{"formula": "vacant N site near the boundary between Al2SiO5 and GaN(0001)", "case": "GaN side of interface 1, the Ga-face (0001) of GaN facing Al2SiO5, 1.5 Å in, 4 Ga neighbours", "xc": "HISS", "remark": "one site in one model; a metastable level in HSE06; the same calculation in HSE06 missed its lab check", "(0/-1) charge transition level above the VBM of GaN [eV]": 3.26}
{"formula": "an N vacancy with added 2 H near the interface of Al2O3 on GaN(0001)", "case": "0.9 Å into the GaN from interface 2, the N face, (000-1), of GaN against Al2O3", "xc": "r²SCAN", "remark": "one site in one model; a metastable level in HSE06; the same calculation in HSE06 missed its lab check", "(+2/+1) charge transition level above the VBM of GaN [eV]": 0.89}
{"formula": "•N≡Si2Ga dangling bond with an added F, near the interface of Si3N4 on polar-face GaN", "case": "1.1 Å inside the a-Si3N4 layer, measured from interface 1 with the Ga-face (0001) of GaN", "xc": "HSE06", "remark": "one site in one model; a lower structure may be missing; the passivant doesn't stay bonded at the defect; the defect moves or rebonds away from this site; this method missed its lab check", "(-1/-2) charge transition level above the VBM of GaN [eV]": 1.66}
{"formula": "N vacancy with added 2 H near the interface of pseudomorphic Al0.25Ga0.75N on GaN(0001)", "case": "Ga-face GaN(0001)/Al0.25Ga0.75N, interface no. 1, 1.6 Å on the GaN side", "xc": "r²SCAN", "remark": "one site in one model; one charge is only metastable; the same calculation in HSE06 missed its lab check", "(+1/0) charge transition level above the VBM of GaN [eV]": 2.74, "(+1/-1) charge transition level above the VBM of GaN [eV]": 2.65, "(0/-1) charge transition level above the VBM of GaN [eV]": 2.56}
{"formula": "interstitial O at the interfaces of SiO2 on both polar surfaces of GaN", "case": "0.2 Å into the GaN from interface 1, the Ga face, (0001), of GaN against SiO2, bonded to 2 Ga + 1 N at charge +2, bonded to 3 Ga at charge -2", "xc": "HISS", "remark": "one site in one model; one charge is only metastable; the same calculation in HSE06 missed its lab check", "(+2/+1) charge transition level above the VBM of GaN [eV]": -0.17}
{"formula": "near-interface O_i at the GaN(0001)/HfO2 interface", "case": "1.0 Å into the amorphous HfO2 from interface 1, the Ga face, (0001), of GaN against HfO2, bonded to 2 Ga + 1 N at charge +2, bonded to 1 Ga + 2 Hf at charge -2", "xc": "HISS", "remark": "one site in one model; the defect moves or rebonds away from this site; its depth differs with its charge; the same calculation in HSE06 missed its lab check", "(+2/0) charge transition level above the VBM of GaN [eV]": 0.92}
{"formula": "N-vacancy defect near the interface of pseudomorphically strained Al0.5Ga0.5N on GaN(0001)", "case": "d = 3.5 Å into Al0.5Ga0.5N from interface 1, (0001) Ga-face of GaN abutting Al0.5Ga0.5N, NN: 2 Al + 2 Ga", "xc": "TASK", "remark": "one site in one model; one charge is only metastable; the same calculation in HSE06 missed its lab check", "(+2/+1) charge transition level above the VBM of GaN [eV]": -0.01, "(0/-1) charge transition level above the VBM of GaN [eV]": 3.23}